Calculated properties

Crystal, System, Functional, Remark, Equilibrium trap charge state with the Fermi level at Ev of Si₀.₇₅Ge₀.₂₅ [e], q (EF at Si₀.₇₅Ge₀.₂₅ CBM) [e]
a Ge dangling bond (backed by two Si and one Ge) near the interface of SiO2 on relaxed Si0.75Ge0.25(001), 1.4 Å into the Si0.75Ge0.25 from interface 1, r²SCAN, one site in one model; shallow levels aren't counted, 0.00, -1